| Compound | Symmetry | System | Functional | Remark | Result | experiment |
|---|---|---|---|---|---|---|
| In₄Ga₃AlAs₈ | #115 | [110] axis strained uniaxially by +3% | HSE06 | - | volume 26 Å³/atom | - |
| Ca₃SnO₅ | #140 | - | rev-vdW-DF2 | doubtful: it includes the strain energy of another functional's geometry | formation energy -2.5 eV/atom | - |
| PdNiSn₄ | #123 | [001] axis strained uniaxially by +2.25% | SOGGA | - | volume 21 Å³/atom | - |
| LiNCO | #160 | - | PET-OMat-S (machine-learned potential) | - | volume 11 Å³/atom | - |
| UNiP₂ | #129 | - | r2SCAN | - | magnetic moment 0.3 μB/atom | - |
| CoZn | #59 | - | PBEsol | - | density 8.834 g/cm³; mean distance to the nearest neighbour 2.460 Å; lattice constant a 2.600 Å; mean distance from the Co site to its 12 nearest neighbours 2.525 Å | - |
| SrSnO3 | Imma | at 10 GPa | WC | - | calculated band gap 2.1 eV | SrSnO3 (orthorhombic perovskite, Pnma) at ambient pressure: band gap = 4.27 eV (indirect) |
| W₅TiNi₂ | #115 | - | PBEsol | - | volume 14 Å³/atom | - |
| Au₆InO₈ | #225 | - | r2SCAN | - | density 9.547 g/cm³; lattice constant a 9.970 Å | - |
| RhNi₇ | #225 | -2.4% biaxial strain in (001), no Poisson relaxation | HSE06 | - | magnetic moment 0.9 μB/atom | - |
| CrPt₅ | #123 | (001) biaxial strain, ε = -0.5% | LDA | - | magnetic moment 0.0 μB/atom | - |
| CaNiO3 | Pm-3m | - | r²SCAN+rVV10 | doubtful: it includes the strain energy of another functional's geometry | formation energy -1.8 eV/atom | - |
| ordered In₀.₈Ga₀.₂Sb | #166 | - | r²SCAN+rVV10+SOC | - | density of states within about 0.2 eV of the Fermi level 0.553 states/eV per atom | - |
| Sn₂Pt₃SSe₉ | #8 | - | LDA | - | calculated band gap 0.5 eV | - |
| urea (CH4N2O) | P-421m | at 6 GPa | LDA | - | hole mass (harmonic mean over directions) 3.552 m_e | - |
| TaRuCoAl | #47 | - | SOGGA | - | density of states within about 0.2 eV of the Fermi level 0.606 states/eV per atom; mean Fermi velocity 3.313 10⁵ m/s; spin polarisation near the Fermi level 38.11 %; largest spin moment on one atom 0.609 μB | - |